Computed values

- the reaction Ni(iPr-amd)* → Ni* + iPr-amd* on Ni/Si-terminated NiSi(010) (axes b < a < c), iPr-amd: N,N'-diisopropylacetamidinate: optB88-vdW//rev-vdW-DF2 (remark: the same calculation in rev-vdW-DF2 missed its lab check) activation barrier from the adsorbed reactant 0.87 eV
- the reaction MoO2I2* → MoOI2* + O* on Mo(321) precovered with 7.2 CH3 per nm², 1.11 nm² cell: r2SCAN+rVV10//rev-vdW-DF2 (remark: the same calculation in rev-vdW-DF2 missed its lab check on clean surfaces' barriers; the layer rearranges into a higher form than its reference, and a lower one may exist; the saddle has no imaginary mode on a rigid slab; the search may have missed a lower arrangement of the layer) activation barrier from the adsorbed reactant 0.48 eV
- ligand-dissociation step W(cyclo[CCHCHCHCHCH])* ⟶ W* + cyclo[CCHCHCHCHCH]* at the W(110) surface: r2SCAN+rVV10//rev-vdW-DF2 (remark: the same calculation in rev-vdW-DF2 missed its lab check; an adsorbate's ring lies on the surface, and has nearly left its metal) activation barrier from the adsorbed reactant 0.92 eV
- elementary step AlH(CH$_3$)$_2$* + * → AlH(CH$_3$)* + CH$_3$* on Al-terminated Ni$_2$Al$_3$(10$\bar{1}$1): r2SCAN+rVV10//rev-vdW-DF2 (remark: the same calculation in rev-vdW-DF2 missed its lab check) activation barrier from the adsorbed reactant 0.09 eV, energy of the transition state relative to the gas-phase reactant -1.86 eV
- the reaction Al(EtCp)Cl* → Al(EtCp)* + Cl* on Al-terminated NiAl(100): optB88-vdW//rev-vdW-DF2 (remark: the same calculation in rev-vdW-DF2 missed its lab check; an adsorbate's ring lies on the surface, and has nearly left its metal) activation barrier from the adsorbed reactant 0.44 eV
- elementary step AlClI$_2$* → AlI$_2$* + Cl* on the Al/Cu-terminated θ-CuAl$_2$(101) surface: rev-vdW-DF2 (remark: this method missed its lab check) activation barrier from the adsorbed reactant 0.17 eV, energy of the transition state relative to the gas-phase reactant -1.70 eV
- reaction Ru(acac)(CO)2* → Ru(acac)(CO)* + CO* on Al/Ru-terminated RuAl(110), acac: acetylacetonate: r2SCAN+rVV10//rev-vdW-DF2 (remark: the same calculation in rev-vdW-DF2 missed its lab check; the energy of spin polarization is rev-vdW-DF2's; the slab's lower magnetic state isn't used) activation barrier from the adsorbed reactant 0.24 eV
- Ru(acac)2(CO)$_2$* -> Ru(CH$_3$C(O)CHC(CH$_2$)O)(acac)(CO)$_2$* + H* on Ru(0001), B precoverage 23.9 per nm², 1.59 nm² cell, acac: acetylacetonate: optB88-vdW//rev-vdW-DF2 (remark: the same calculation in rev-vdW-DF2 missed its lab check on clean surfaces' barriers; the surface itself rearranges; the search may have missed a lower arrangement of the layer) activation barrier from the adsorbed reactant 1.33 eV, energy of the transition state relative to the gas-phase reactant -0.76 eV, energy of the transition state less that on the clean surface, both relative to the gas 1.93 eV
- *C$_2$H$_5$ → *CH$_3$CH + *H on the Hf/N-terminated HfN(100) facet: RPBE//rev-vdW-DF2 activation barrier from the adsorbed reactant 1.51 eV
- H-H bond scission in adsorbed H$_2$ to give 2 H* on Rh(111) precovered by 11.9 F nm⁻², simulation cell of 1.01 nm² in the surface plane: RPBE//rev-vdW-DF2 (remark: the saddle has no imaginary mode on a rigid slab; the saddle is mainly another motion than the bond's breaking; the top lies below the separated reactants or products) activation barrier from the adsorbed reactant 0.80 eV, reverse activation barrier from the separately adsorbed products -0.01 eV, energy of the transition state relative to the gas-phase reactant 0.85 eV, energy of the transition state less that on the clean surface, both relative to the gas 1.04 eV
- reaction NO* → N* + O* on Al/Cu-terminated η2-CuAl(001) (axes b < c < a): r2SCAN+rVV10//rev-vdW-DF2 (remark: the same calculation in rev-vdW-DF2 missed its lab check) activation barrier from the adsorbed reactant 0.20 eV
- reaction AlH(CH$_3$)$_2$* → AlH(CH$_3$)* + CH$_3$* on the Al/Sc termination of Al$_3$Sc(111) precovered by acac at 2.5 per nm², 2.03 nm² cell, acac: acetylacetonate: optB88-vdW//rev-vdW-DF2 (remark: the same calculation in rev-vdW-DF2 missed its lab check on clean surfaces' barriers) activation barrier from the adsorbed reactant 0.39 eV, reverse activation barrier from the separately adsorbed products 0.93 eV, energy of the transition state relative to the gas-phase reactant -1.06 eV
- reaction AlH2(Me-amd)* → AlH(Me-amd)* + H* on Co(0001), Me-amd: N,N'-dimethylacetamidinate: optB88-vdW//rev-vdW-DF2 (remark: the same calculation in rev-vdW-DF2 missed its lab check; the barrier may be too low, as DFT didn't follow the whole path) activation barrier from the adsorbed reactant 0.18 eV, energy of the transition state relative to the gas-phase reactant -2.10 eV
- SiFI(a) → SiI(a) + F(a) on the Si-terminated (110) face of Mo$_5$Si$_3$: optB88-vdW//rev-vdW-DF2 (remark: the same calculation in rev-vdW-DF2 missed its lab check) activation barrier from the adsorbed reactant 0.84 eV
- reaction SiH$_3$Cl* → SiH$_2$Cl* + H* on Si-terminated IrSi(011) (axes b < a < c) precovered with 7.6 Si per nm², simulation cell of 1.57 nm² in the surface plane: optB88-vdW//rev-vdW-DF2 (remark: the same calculation in rev-vdW-DF2 missed its lab check on clean surfaces' barriers) activation barrier from the adsorbed reactant 0.27 eV, reverse activation barrier from the separately adsorbed products 1.21 eV, energy of the transition state relative to the gas-phase reactant -0.18 eV, energy of the transition state less that on the clean surface, both relative to the gas 0.20 eV
- reaction Pt(PF$_3$)* → Pt* + PF$_3$* on Si-terminated PtSi(011) (axes b < a < c) precovered with 10.1 Si per nm², simulation cell of 1.58 nm² in the surface plane: RPBE//rev-vdW-DF2 (remark: the saddle has no imaginary mode on a rigid slab) activation barrier from the adsorbed reactant 1.29 eV
- *SiCl$_3$I → *SiCl$_2$I + *Cl on the Co/Si-terminated CoSi$_2$(110) facet: rev-vdW-DF2 (remark: this method missed its lab check; a lower path, on which other bonds change too, may exist) activation barrier from the adsorbed reactant 0.75 eV, energy of the transition state relative to the gas-phase reactant 0.04 eV
- decomposition of adsorbed SiH$_2$Cl$_2$ to adsorbed SiHCl$_2$ and adsorbed H on silicon-terminated tetragonal WSi$_2$(112) with 14.5 extra silicon atoms preadsorbed per square nanometer, simulation cell of 1.24 nm² in the surface plane: RPBE//rev-vdW-DF2 (remark: the surface itself rearranges; the layer rearranges into a lower form than its reference; an adsorbed state may be short-lived; the search may have missed a lower arrangement of the layer) activation barrier from the adsorbed reactant 0.49 eV
- reaction Si$_2$Cl$_6$* → SiCl$_2$SiCl$_3$* + Cl* on Si-terminated tetragonal MoSi$_2$(112) precovered with 3.2 N(CH$_3$)$_2$ per nm², simulation cell of 1.24 nm² in the surface plane: optB88-vdW//rev-vdW-DF2 (remark: the same calculation in rev-vdW-DF2 missed its lab check on clean surfaces' barriers; the barrier may be too low, as DFT didn't follow the whole path) activation barrier from the adsorbed reactant 0.86 eV, energy of the transition state relative to the gas-phase reactant 0.05 eV
- the reaction Al(N(CH3)2)3F* → Al(N(CH3)2)2F* + N(CH3)2* on Al-terminated D023-ZrAl3(110): rev-vdW-DF2 (remark: this method missed its lab check) activation barrier from the adsorbed reactant 0.34 eV
- the reaction HCO* → CO* + H* on Si/Ti-terminated Ti5Si3(0001): r2SCAN+rVV10//rev-vdW-DF2 (remark: the same calculation in rev-vdW-DF2 missed its lab check; run without spin, with rev-vdW-DF2's change with spin added; the program warned about an electronic state) activation barrier from the adsorbed reactant 1.14 eV
- the reaction CCHCHCC* → CCHCHC* + C* on Ir(100): optB88-vdW//rev-vdW-DF2 (remark: the same calculation in rev-vdW-DF2 missed its lab check) activation barrier from the adsorbed reactant 1.49 eV
- Si$_2$H$_6$(a) → SiH$_3$SiH$_2$(a) + H(a) on Si-terminated NbSi$_2$(10$\bar{1}$2) predosed to a coverage of 16.3 F atoms/nm², simulation cell of 1.53 nm² in the surface plane: optB88-vdW//rev-vdW-DF2 (remark: the same calculation in rev-vdW-DF2 missed its lab check on clean surfaces' barriers; the surface itself rearranges; it may split as it lands; the layer has a lower arrangement that the search missed; the layer rearranges into a higher form than its reference, and a lower one may exist; may include a further rebuilding of the surface) activation barrier from the adsorbed reactant 1.72 eV
- the reaction SiH3CH3* → CH3* + SiH3* on Co/Si-terminated CoSi(100) precovered with 20.5 Co per nm², 1.17 nm² cell: r2SCAN+rVV10//rev-vdW-DF2 (remark: the same calculation in rev-vdW-DF2 missed its lab check on clean surfaces' barriers; the energy of spin polarization is rev-vdW-DF2's; a pose with a barely broken bond is lower; an adsorbed state may be short-lived; it may split as it lands; the path may rise further; only an estimate, as no saddle converged; the slab's lower magnetic state isn't used; further bonds break past the saddle) activation barrier from the adsorbed reactant 0.20 eV
- bond scission of adsorbed CH$_3$COH that gives CH$_3$CO* and H* on platinum (111): rev-vdW-DF2 (remark: this method missed its lab check) activation barrier from the adsorbed reactant 0.22 eV
- SiH$_3$Br* → SiH$_2$Br* + H* step on ZrSi$_2$(021) with Si termination and axes c < a < b: optB88-vdW//rev-vdW-DF2 (remark: the same calculation in rev-vdW-DF2 missed its lab check) activation barrier from the adsorbed reactant 0.23 eV, energy of the transition state relative to the gas-phase reactant -0.32 eV
- reaction Ti(N(CH3)2)3(Cp)* → Ti(cyclo[CCHCHCHCH])(N(CH3)2)3* + H* on Si-terminated C54-TiSi2(111) precovered with 2.8 (Cp) per nm², simulation cell of 1.82 nm² in the surface plane: r2SCAN+rVV10//rev-vdW-DF2 (remark: the same calculation in rev-vdW-DF2 missed its lab check on clean surfaces' barriers) activation barrier from the adsorbed reactant 1.82 eV, energy of the transition state relative to the gas-phase reactant 1.05 eV